Computed values

r2SCAN predicts that an O atom (bonded to 1 Ti at 2.06 Å, 2 Hf at 2.14 to 2.21 Å and 1 La at 2.48 Å; bonded to the added La; 2.1 Å into the amorphous HfO2 from the electrode's outer plane) at La on Hf's site (2.9 Å into the amorphous HfO2 from the electrode's outer plane) in a stack of a-HfO2/a-SiO2 between TiN(001) electrodes with 1.7 extra O atoms per nm² (remark: one small model of the interface; includes a wider rearrangement of the stack) has a Bader charge of O (ground state) of -1.36 e and a gain of electrons on the atom with a core hole (in the bands within about 1 eV of the Fermi level) of -0.01.
r2SCAN gives a W dopant on an In site next to a vacant Zn site in indium gallium zinc oxide [P2/m] (Ga and Zn ordered in rows, charge +1, on the In site with 6 O at 2.17 to 2.23 Å, atom: O with 2 Ga at 1.83 to 1.84 Å and 1 Zn at 2.15 Å, 2.1 Å from the defect) a Bader charge of O (ground state) of -1.27 e and a change in the Bader charge of O (from the perfect crystal) of 0.03 e.
r2SCAN on r2SCAN+rVV10 geometries predicts that a surface O atom (bonded to H and Al, and to Ga of the adsorbate; level with the adsorbate-free surface's top heavy atom) beside intact adsorbed GaCl3 on a-Al2O3 (7.2 OH/nm²) (at a coverage of 0.90/nm²) (remark: one small patch, and a learned potential made the glass; the surface is metastable, as it has a lower form; a bond of the surface opens) has a Bader charge of O (ground state) of -1.41 e and a Bader charge of O (with the core hole, counting its charge) of -0.86 e.
r2SCAN on r2SCAN+rVV10 geometries predicts that an O atom (bonded to C, and to Ru of the surface; one of 3 alike) of intact adsorbed Mo(CO)6 on clean (110)-oriented RuAl surface (at a coverage of 1.00/nm²) (remark: at best metastable, as a reacted form is lower) has a Bader charge of O (ground state) of -1.14 e, a Bader charge of O (with the core hole, counting its charge) of -0.76 e, an adsorbate's gain of Bader electrons with the core hole (which overstates the charge transfer) of 0.91 and a range of the initial-state O 1s shifts over the like atoms (highest less lowest) of 0.22 eV.
r2SCAN on r2SCAN+rVV10 geometries predicts that a surface O atom (bonded to Hf, and to Mo of the adsorbate; accepting an H bond from O; level with the adsorbate-free surface's top heavy atom) beside reacted MoOCl4 (split into Cl3MoO (on O) and Cl (on Hf)) on amorphous HfO2 with 6.7 OH per nm² (coverage 0.84 per nm²) (remark: one small patch, and a learned potential made the glass; other products may be lower) has a Bader charge of O (ground state) of -1.08 e and a Bader charge of O (with the core hole, counting its charge) of -0.72 e.
r2SCAN on r2SCAN+rVV10 geometries gives an O atom (bonded to Ru, and to Ni of the surface) of intact adsorbed RuO4 on clean NiSi(010) surface (indexed in Pnma with b as the shortest axis) (at a coverage of 0.89/nm²) (remark: the thin slab distorts; the surface is metastable, as it has a lower form; partly dissociated, with a bond stretched by over 18%; at best metastable, as a reacted form is lower) a Bader charge of O (ground state) of -0.73 e, a Bader charge of O (with the core hole, counting its charge) of -0.60 e, a local spin moment of O (ground state) of -0.14 μB, a local spin moment of O (with the core hole) of -0.10 μB and an adsorbate's gain of Bader electrons with the core hole (which overstates the charge transfer) of 0.91.
r2SCAN gives a vacant Si site in low quartz (silicon(IV) oxide) (charge state -4) a Bader charge of O (one atom 3.2 Å from the defect's centre) of -1.62 e, a Bader charge of O (one atom 3.5 Å from the defect's centre) of -1.59 e, a Bader charge of Si (one atom 3.6 Å from the defect's centre) of 3.17 e, a Bader charge of Si (one atom 4.1 Å from the defect's centre) of 3.25 e, a Bader charge of Si (one atom 4.4 Å from the defect's centre) of 3.19 e and a Bader charge of O (one atom 4.5 Å from the defect's centre) of -1.61 e.
r2SCAN on r2SCAN+rVV10 geometries gives a surface O atom (bonded to H and 2 Zn; accepting an H bond from N; 0.3 Å above the adsorbate-free surface's top heavy atom; one of 2 alike) beside intact adsorbed aniline on (0001) face of wurtzite-structure ZnO after hydroxylation, carrying 5.6 OH bridges per nm² (at a coverage of 0.92/nm²) (remark: the slab has an unscreened polarization field; a bond of the surface opens) a Bader charge of O (ground state) of -1.27 e and a Bader charge of O (with the core hole, counting its charge) of -0.83 e.
r2SCAN on r2SCAN+rVV10 geometries predicts that a surface O atom (bonded to H and 2 Zr; donating an H bond to O; 0.3 Å below the adsorbate-free surface's top heavy atom) beside intact adsorbed HCOOH on hydroxylated monoclinic ZrO2 (-111) facet with 4.5 μ-OH groups per nm² (at a coverage of 0.75/nm²) (remark: at best metastable, as a reacted form is lower; a bond of the surface opens) has a Bader charge of O (ground state) of -1.34 e and a Bader charge of O (with the core hole, counting its charge) of -0.83 e.
r2SCAN on r2SCAN+rVV10 geometries predicts that an O atom (bonded to C, and to Si of the surface) of intact adsorbed HCHO on clean Si(100)-p(2×2) surface with asymmetric dimers (at a coverage of 0.85/nm²) has a Bader charge of O (ground state) of -1.33 e, a Bader charge of O (with the core hole, counting its charge) of -0.79 e and an adsorbate's gain of Bader electrons with the core hole (which overstates the charge transfer) of 0.36.
r2SCAN predicts that one O atom captured by the Rh monovacancy in rhodium aluminide [Pm-3m] (O coordinated by 4 Al and 1 Rh) has a Bader charge of O of -1.66 e and a Bader volume of O of 11.5 Å³.
r2SCAN on r2SCAN+rVV10 geometries predicts that a surface O atom (bonded to 2 In, and to Hf of the adsorbate; 0.3 Å below the adsorbate-free surface's top heavy atom) beside the adsorbed product of the step O-H* + HfCl4 → O-HfCl3* + HCl on (111) facet of In2O3 in the bixbyite structure, hydroxylated to 3.4 bridging OH per nm² (at a coverage of 0.56/nm²) (remark: the product may have lower forms) has a Bader charge of O (ground state) of -1.27 e and a Bader charge of O (with the core hole, counting its charge) of -0.79 e.
r2SCAN on r2SCAN+rVV10 geometries predicts that an O atom (in C5CrO5; bonded to C, and to Ru of the surface; one of 2 alike) of reacted Cr(CO)6 (split into C5CrO5 (on Ru) and CO (on Ru)) on Ru(0001) slab with an ordered (2×2) overlayer of O adatoms in threefold hcp positions (¼ monolayer) (at a coverage of 0.99/nm²) (remark: other products may be lower) has a Bader charge of O (ground state) of -1.12 e, a Bader charge of O (with the core hole, counting its charge) of -0.74 e and an adsorbate's gain of Bader electrons with the core hole (which overstates the charge transfer) of 0.86.
r2SCAN gives Al on Zr's site next to F on O's site in HfZrO4 [Pc] (polar orthorhombic phase, Hf and Zr in alternate (001) planes, charge 0, on the O site with 2 Zr at 2.04 to 2.16 Å and 1 Hf at 2.13 Å) a Bader charge of O (one atom 2.9 Å from the defect's centre, the higher in value of 2 sorts there) of -1.31 e, a Bader charge of Hf (one atom 3.1 Å from the defect's centre) of 2.66 e, a Bader charge of Zr (one atom 3.2 Å from the defect's centre) of 2.67 e, a Bader charge of O (one atom 3.2 Å from the defect's centre) of -1.31 e, a Bader charge of O (one atom 3.3 Å from the defect's centre) of -1.31 e and a Bader charge of O (one atom 3.4 Å from the defect's centre) of -1.34 e.
r2SCAN predicts that an added O atom (bonded to 5 Ti at 2.05 to 2.24 Å; 2.4 Å into the electrode from the electrode's outer plane) at interstitial O (2.4 Å into the electrode from the electrode's outer plane) in a stack of TiN(001)/m-ZrO2(010)/TiN(001) stack with 5.5 extra O atoms per nm² (remark: one small model of the interface; includes a wider rearrangement of the stack; atoms move off their sites) has a Bader charge of O (ground state) of -1.39 e.
r2SCAN on r2SCAN+rVV10 geometries predicts that a surface O atom (bonded to 3 Sn; 3.3 Å below the surface's top heavy atom; one of 6 alike) of fluorinated rutile SnO2(110) surface (4.7 terminal F/nm², 4.7 bridging F/nm²) has a Bader charge of O (ground state) of -1.29 e and a Bader charge of O (with the core hole, counting its charge) of -0.80 e.
r2SCAN predicts that Zr on La's site in hexagonal La2O3 [P-3m1] (charge +1, atom: O with 1 Zr at 2.06 Å, 3 La at 2.41 to 2.44 Å and 1 O at 2.63 Å, 2.1 Å from the defect) has a Bader charge of O (ground state) of -1.34 e and a change in the Bader charge of O (from the perfect crystal) of 0.02 e.
r2SCAN on r2SCAN+rVV10 geometries predicts that an O atom (bonded to H and C; donating an H bond to O) of intact adsorbed acetylacetone (enol) on pristine β-Si3N4(0001) (at a coverage of 0.67/nm²) (remark: the surface is metastable, as it has a lower form; at best metastable, as a reacted form is lower; less sure, as electrons probably drifted into a level that the hole pulls down) has a Bader charge of O (with the core hole, counting its charge) of -0.74 e and an adsorbate's gain of Bader electrons with the core hole (which overstates the charge transfer) of 0.33.
r2SCAN on r2SCAN+rVV10 geometries gives an O atom (bonded to H and C; donating an H bond to N) of intact adsorbed EtCOOH on bare TiN(100) (coverage 0.86 per nm²) (remark: at best metastable, as a reacted form is lower) a Bader charge of O (ground state) of -1.27 e.
r2SCAN on r2SCAN+rVV10 geometries gives an O atom (bonded to H and C) of intact adsorbed acetic acid on bare InP(110) (coverage 0.68 per nm²) a Bader charge of O (ground state) of -1.25 e.
r2SCAN predicts that a N dopant on an O site next to a vacant O site in bixbyite scandium(III) oxide (charge state -1) (remark: leaves out electrons in basins with no nucleus) has a Bader charge of O (one atom 4.0 Å from the defect's centre) of -1.40 e, a Bader charge of O (one atom 4.1 Å from the defect's centre) of -1.38 e and a Bader charge of O (one atom 4.2 Å from the defect's centre) of -1.39 e.
r2SCAN on r2SCAN+rVV10 geometries predicts that a surface O atom (bonded to 2 W; 1.8 Å below the surface's top heavy atom; one of 8 alike) of clean (001)-oriented monoclinic WO3 surface has a Bader charge of O (ground state) of -1.08 e and a Bader charge of O (with the core hole, counting its charge) of -0.70 e.
r2SCAN on r2SCAN+rVV10 geometries predicts that an O atom (bonded to H and C) of gaseous ethanol (EtOH) (isolated molecule) has a Bader charge of O (ground state) of -1.19 e and a Bader charge of O (with the core hole, counting its charge) of -0.85 e.
r2SCAN predicts that an O atom (bonded to 1 Al at 1.96 Å, 2 Hf at 2.12 to 2.16 Å and 1 Ti at 2.54 Å; 1.8 Å into the amorphous HfO2 from the electrode's outer plane) in a stack of amorphous HfO2 between Ti3AlC(001) electrodes (remark: one small model of the interface; the stack's own moments are left out) has a Bader charge of O (ground state) of -1.54 e and a gain of electrons on the atom with a core hole (in the bands within about 1 eV of the Fermi level) of -0.02.
r2SCAN gives a Ge dopant on a Ga site in beta-gallia (charge state +1, at the Ga site coordinated by 4 O at 1.84–1.87 Å) a Bader charge of O (one atom 3.4 Å from the defect's centre) of -1.30 e.
r2SCAN on r2SCAN+rVV10 geometries predicts that an O atom (bonded to Mo, and to Ta of the surface; one of 2 alike) of intact adsorbed MoO2Cl2 on clean c-TaN(100) with a distorted structure (at a coverage of 0.65/nm²) (remark: the thin slab distorts; the surface is metastable, as it has a lower form) has a Bader charge of O (ground state) of -1.02 e, a Bader charge of O (with the core hole, counting its charge) of -0.70 e and an adsorbate's gain of Bader electrons with the core hole (which overstates the charge transfer) of 0.79.
r2SCAN gives an oxygen divacancy in zircon-type hafnium(IV) silicate (charge 0, atom: O with 1 Si at 1.64 Å and 2 Hf at 2.11 to 2.20 Å, 2.4 Å from the defect) (remark: the vacancy's electrons may be shared out unevenly) a Bader charge of O (ground state) of -1.49 e and a change in the Bader charge of O (from the perfect crystal) of -0.01 e.
r2SCAN gives diffusion of interstitial O in tungsten monocarbide [P-6m2] (highest-energy TS for 3D migration, O coordination: 1 C + 1 W) a Bader charge of O of -1.14 e and a Bader volume of O of 7.0 Å³.
r2SCAN on r2SCAN+rVV10 geometries predicts that a surface O atom (bonded to 3 Ir; 3.2 Å below the surface's top heavy atom; one of 6 alike) of clean (110)-oriented IrO2 surface (remark: the thin slab distorts) has a Bader charge of O (ground state) of -0.82 e and a Bader charge of O (with the core hole, counting its charge) of -0.60 e.
r2SCAN on r2SCAN+rVV10 geometries gives a surface O atom (bonded to 3 Ir, and to Si of the adsorbate; 0.1 Å above the adsorbate-free surface's top heavy atom) beside intact adsorbed SiHCl3 on Ir(111)-(2×2)-O (θ = 1/4, fcc sites) (at a coverage of 0.98/nm²) (remark: partly dissociated, with a bond stretched by over 18%; at best metastable, as a reacted form is lower) a Bader charge of O (ground state) of -1.11 e and a Bader charge of O (with the core hole, counting its charge) of -0.80 e.
r2SCAN on r2SCAN+rVV10 geometries predicts that an O atom (bonded to C, and to Si and Ti of the surface) of intact adsorbed EtCOOH on bare (001) surface of C54-TiSi2 (at a coverage of 0.64/nm²) (remark: the thin slab distorts; the surface is metastable, as it has a lower form; a bond of the surface opens) has a Bader charge of O (ground state) of -1.37 e, a Bader charge of O (with the core hole, counting its charge) of -0.84 e and an adsorbate's gain of Bader electrons with the core hole (which overstates the charge transfer) of 0.43.